Simulation summary

| Formula | Theory | Remark | Energy change on exchange with a surface atom [eV] |
|---|---|---|---|
| isolated W adatom on Al(111) with 25% Ti in the top layer | r²SCAN+rVV10 | the added element's arrangement is assumed | -2.745 |
| a single Au adatom on Zn(0001) | r²SCAN+rVV10 | - | -0.520 |